Simulation summary

r²SCAN run on RaTiO3 [P4mm, No. 99] (remark: without LO-TO splitting) finished: highest optical phonon frequency at Γ = 635 cm^-1
r2SCAN+rVV10 run on Hf2Te3 [R3m, No. 160], (0001) surface finished: surface energy = 0.16 J m-2
r²SCAN run on CsLiSi2Te3 [R3c] finished: E_f = -0.38 eV/atom
r²SCAN run on TaNb4Cd5 [Amm2] finished: crystallographic density Dx = 9.48 g/cm³, E_hull (compound itself excluded from the hull) = 46 meV atom⁻¹, crystal binding energy relative to isolated atoms = 3.86 eV/atom, density of states at the Fermi energy = 0.66 per eV per atom
r2SCAN+rVV10 run on La3Sb2Te3 [I4/mmm, No. 139] finished: crystallographic density Dx = 6.50 g/cm³, E_hull (compound itself excluded from the hull) = 25 meV atom⁻¹, crystal binding energy relative to isolated atoms = 4.83 eV/atom, density of states at the Fermi energy = 0.19 per eV per atom
r²SCAN run on Ta6O [C2/m, No. 12], (010) surface finished: WF = 3.60 eV
HSE run on Cu2TiSe3 [C2/m] finished: magnetic moment = 0.00 Bohr magnetons per atom
r2SCAN+rVV10 run on PbZrS3 [Pnma, No. 62], (010) surface finished: surface energy = 0.61 J m-2
a fit to the RPA's screening (on r2SCAN's bands) run on NH4In8(PH4)I10 [P-4, No. 81] finished: screening parameter μ = 1.13 Å⁻¹
GGA-PBEsol run on B82-Zr2Al [P6_3/mmc, No. 194] finished: crystallographic density Dx = 5.81 g/cm³, E_hull (compound itself excluded from the hull) = 22 meV atom⁻¹, density of states at the Fermi energy = 0.89 per eV per atom [experiment: Zr2Al (phase not stated): density = 5.654 g/cm³ (X-ray density)]
r²SCAN run on NdCrB4 [Pbam, No. 55] finished: mean atomic volume = 10.5 Å^3/atom
HSEsol run on ordered Hg1.5Cd0.5GaSCl3 [P-1, No. 2] finished: mean atomic volume = 26.3 Å^3/atom
r²SCAN run on L10 MnGa [P4/mmm], (100) surface finished: WF = 3.99 eV
r2SCAN+rVV10 run on Ru2HfGe [Fm-3m, No. 225] finished: bulk modulus = 240 GPa
r²SCAN run on NaC4 [Immm, No. 71] finished: shear modulus = 54 GPa, Young's modulus E = 128 GPa
optB86b-vdW run on PbSn2As2 [R-3m] finished: E_f = -0.09 eV/atom